DFT results

transition-state theory on HSE06-D3(BJ)//r2SCAN+rVV10 predicts that the reaction Y-O-H* + ZnEt2 → Y-O-ZnEt* + C2H6 (next cycle's ligand exchange; following O-H* + YCp3 → O-Y(C5H5)2* + CpH and then O-Y(C5H5)2* + H2O → O-Y(C5H5)(OH)* + CpH and then O-Y(C5H5)(OH)* + H2O → O-Y(OH)2* + CpH; the grafted Y is bonded to three O and one OH of the surface) on α-cristobalite SiO2(101) with 4.9 single silanols per nm² (1.63 nm² cell) (remark: r2SCAN+rVV10 missed its lab check on barriers; a surface group had already gained or lost an atom, unlike in the equation; the reference surface relaxed to a lower form; the starting fragment isn't quite the equation's) has a base-10 logarithm of the forward reaction rate (s⁻¹ per vacant site) for the gaseous reactant at 1 Torr and 100 °C of -3.8, a base-10 logarithm of the forward reaction rate (s⁻¹ per vacant site) for the gaseous reactant at 1 Torr and 200 °C of -2.9, a base-10 logarithm of the forward reaction rate (s⁻¹ per vacant site) for the gaseous reactant at 1 Torr and 300 °C of -2.3, a base-10 logarithm of the forward reaction rate (s⁻¹ per vacant site) for the gaseous reactant at 1 Torr and 400 °C of -1.9, a log_10 k(100 °C) for barrier crossing by the adsorbed reactant (k in s⁻¹) of -3.3 and a log_10 k(200 °C) for barrier crossing by the adsorbed reactant (k in s⁻¹) of 0.3. transition-state theory on r2SCAN+rVV10 gives the reaction Si3H8(g) + H* → SiH3* + Si2H6(g) (exchange with a surface group; the two bonds swap partners) at a surface Sn atom next to Ge on H-passivated Ge(001)-(2×1) (surface supercell of 2.56 nm²) (remark: not checked against measurements) a log₁₀ of the rate of crossing the barrier from the gas, per free site, in s⁻¹, at p = 1 Torr and T = 300 °C of -11.8, a log₁₀ of the rate of crossing the barrier from the gas, per free site, in s⁻¹, at p = 1 Torr and T = 400 °C of -9.9, a log₁₀ of the rate of crossing the barrier from the gas, per free site, in s⁻¹, at p = 1 Torr and T = 500 °C of -8.4, a base-10 logarithm of the rate constant (s⁻¹) at 300 °C, with the adsorbed state as the initial state of -3.2, a base-10 logarithm of the rate constant (s⁻¹) at 400 °C, with the adsorbed state as the initial state of -0.8 and a base-10 logarithm of the rate constant (s⁻¹) at 500 °C, with the adsorbed state as the initial state of 1.0. transition-state theory on RPBE//r2SCAN+rVV10 gives the etch step (*GeH)(*Si)2Si(OH) + HF(g) → (*GeH)(*Si)2SiF + H2O(g) (HF replacing OH) on Si0.5Ge0.5(100), with OH on each dimer's Si and H on its Ge, on alternate sides of the row (at the Si that starts bonded to O at 1.66, Si at 2.35, Si at 2.36 and Ge at 2.47 Å, whose 1.66 Å bond breaks, 1.22 nm² cell) (remark: r2SCAN+rVV10 missed its lab check on barriers; one random arrangement of the alloy) a base-10 logarithm of the reaction rate in s⁻¹ per unoccupied site, starting from the gaseous reactant at 1 Torr and 25 °C of -11.5, a base-10 logarithm of the reaction rate in s⁻¹ per unoccupied site, starting from the gaseous reactant at 1 Torr and 250 °C of -5.7, a base-10 logarithm of the reaction rate in s⁻¹ per unoccupied site, starting from the gaseous reactant at 1 Torr and 600 °C of -2.5, a log10 of the forward rate constant (s⁻¹) at 25 °C, starting from the adsorbed reactant of -6.7, a log10 of the forward rate constant (s⁻¹) at 250 °C, starting from the adsorbed reactant of 1.3 and a log10 of the forward rate constant (s⁻¹) at 600 °C, starting from the adsorbed reactant of 5.6. transition-state theory on RPBE//r2SCAN+rVV10 gives the etch step (*Ge)2(*GeBr)GeBr + H2O(g) → (*Ge)2(*GeBr)Ge(OH) + HBr(g) (H2O replacing Br) on Ge(100)-(2×1), with one Br on each dimer atom (1.28 nm² cell) (remark: r2SCAN+rVV10 missed its lab check on barriers) a base-10 logarithm of the reaction rate in s⁻¹ per unoccupied site, starting from the gaseous reactant at 1 Torr and 25 °C of -17.8, a base-10 logarithm of the reaction rate in s⁻¹ per unoccupied site, starting from the gaseous reactant at 1 Torr and 250 °C of -9.4 and a base-10 logarithm of the reaction rate in s⁻¹ per unoccupied site, starting from the gaseous reactant at 1 Torr and 600 °C of -4.7. transition-state theory on RPBE//r2SCAN+rVV10 gives the reaction BCl3(g) → BCl2* + Cl* (dissociative adsorption) at the two atoms of the upper terrace's last dimer (bare Si and bare Si) on Si(001)-(2×1):H surface with SB steps of the rebonded type, bare only at the reaction site (surface supercell of 4.73 nm²) (remark: r2SCAN+rVV10 missed its lab check on barriers; a bare dimer is flat rather than buckled in some state; a barrierless path may exist) a log₁₀ of the rate of crossing the barrier from the gas, per free site, in s⁻¹, at p = 1 Torr and T = 400 °C of -0.1, a log₁₀ of the rate of crossing the barrier from the gas, per free site, in s⁻¹, at p = 1 Torr and T = 600 °C of 0.5, a log₁₀ of the rate of crossing the barrier from the gas, per free site, in s⁻¹, at p = 1 Torr and T = 800 °C of 0.9 and a log₁₀ of the rate of crossing the barrier from the gas, per free site, in s⁻¹, at p = 1 Torr and T = 1000 °C of 1.3. transition-state theory on r2SCAN+rVV10 predicts that the etch step CH3F(g) → CH3 (on 2 Cu) + F (on 2 Cu) (CH3F breaking its C-F bond) on pristine Cu(110) surface (cell area 1.08 nm²) (remark: not checked against measurements; its electronic state is in doubt) has a log10 of the rate per vacant site in s⁻¹ for barrier crossing from the gas phase, 1 Torr and 25 °C of -8.7, a log10 of the rate per vacant site in s⁻¹ for barrier crossing from the gas phase, 1 Torr and 250 °C of -3.3, a log10 of the rate per vacant site in s⁻¹ for barrier crossing from the gas phase, 1 Torr and 600 °C of -0.2, a base-10 logarithm of the forward rate constant in s⁻¹ at 25 °C, with the adsorbed state as the initial state of -4.2, a base-10 logarithm of the forward rate constant in s⁻¹ at 250 °C, with the adsorbed state as the initial state of 3.3 and a base-10 logarithm of the forward rate constant in s⁻¹ at 600 °C, with the adsorbed state as the initial state of 7.4. transition-state theory on r2SCAN+rVV10 predicts that the etch step (*N)2(*NH)SiF + HF(g) → (*N)(*NH)SiF2 + *NH (HF breaking the Si-N back bond (to *N)) on β-Si₃N₄(0001) with surface densities of 6.0 NH₂/nm² and 6.0 NH/nm² (cell area 1.50 nm²) (remark: this method missed its lab check on barriers) has a log10 of the rate per vacant site in s⁻¹ for barrier crossing from the gas phase, 1 Torr and 250 °C of -3.6, a log10 of the rate per vacant site in s⁻¹ for barrier crossing from the gas phase, 1 Torr and 600 °C of -1.4, a base-10 logarithm of the forward rate constant in s⁻¹ at 25 °C, with the adsorbed state as the initial state of -11.0, a base-10 logarithm of the forward rate constant in s⁻¹ at 250 °C, with the adsorbed state as the initial state of -1.1 and a base-10 logarithm of the forward rate constant in s⁻¹ at 600 °C, with the adsorbed state as the initial state of 4.2. transition-state theory on RPBE//r2SCAN+rVV10 predicts that the reaction O-H* + GaMe3 → O-GaMe2* + CH4 (first ligand exchange) on amorphous InGaZnO₄ with a surface OH density of 6.9 nm⁻² (simulation cell of area 1.16 nm²) (remark: r2SCAN+rVV10 missed its lab check on barriers; one patch of a glass that a learned potential made) has a base-10 logarithm of the forward reaction rate (s⁻¹ per vacant site) for the gaseous reactant at 1 Torr and 400 °C of -3.1, a log_10 k(100 °C) for barrier crossing by the adsorbed reactant (k in s⁻¹) of 5.1, a log_10 k(200 °C) for barrier crossing by the adsorbed reactant (k in s⁻¹) of 6.6 and a log_10 k(300 °C) for barrier crossing by the adsorbed reactant (k in s⁻¹) of 7.6. transition-state theory on rev-vdW-DF2//r2SCAN+rVV10 gives the reaction H(g) + SiH2Cl* → SiH2* + HCl(g) (abstraction by a radical) at a surface C atom on diamond (110) face with all other surface sites capped by H atoms (with an H-terminated C neighbour, 1.07 nm² supercell) (remark: r2SCAN+rVV10 missed its lab check on barriers) a log₁₀ of the rate of crossing the barrier from the gas, per free site, in s⁻¹, at p = 1 Torr and T = 700 °C of 4.7, a log₁₀ of the rate of crossing the barrier from the gas, per free site, in s⁻¹, at p = 1 Torr and T = 900 °C of 4.9 and a log₁₀ of the rate of crossing the barrier from the gas, per free site, in s⁻¹, at p = 1 Torr and T = 1100 °C of 5.0. transition-state theory on r2SCAN+rVV10 gives the reaction AlMe3 → AlMe2* + Me* (dissociative adsorption) on bare monoclinic WO3(001) (1.08 nm² cell) (remark: this method missed its lab check on barriers) a log₁₀ of the rate of crossing the barrier from the gas, per free site, in s⁻¹, at p = 1 Torr and T = 300 °C of 3.5 and a log₁₀ of the rate of crossing the barrier from the gas, per free site, in s⁻¹, at p = 1 Torr and T = 400 °C of 2.8. transition-state theory on r2SCAN+rVV10 predicts that the reaction SiH2Cl2(g) → SiH2Cl* + Cl* (dissociative adsorption) at the two atoms of one dimer (bare Ge and bare Ge) on otherwise H-covered Ge0.875Sn0.125(001)-2×1, strained to the lattice of Ge (−1.9%) (2.56 nm² cell) (remark: this method missed its lab check on barriers; one random arrangement of the alloy) has a log₁₀ of the rate of crossing the barrier from the gas, per free site, in s⁻¹, at p = 1 Torr and T = 300 °C of 0.3, a log₁₀ of the rate of crossing the barrier from the gas, per free site, in s⁻¹, at p = 1 Torr and T = 400 °C of 0.4, a log₁₀ of the rate of crossing the barrier from the gas, per free site, in s⁻¹, at p = 1 Torr and T = 500 °C of 0.6, a base-10 logarithm of the rate constant (s⁻¹) at 300 °C, with the adsorbed state as the initial state of 7.6, a base-10 logarithm of the rate constant (s⁻¹) at 400 °C, with the adsorbed state as the initial state of 8.2 and a base-10 logarithm of the rate constant (s⁻¹) at 500 °C, with the adsorbed state as the initial state of 8.6.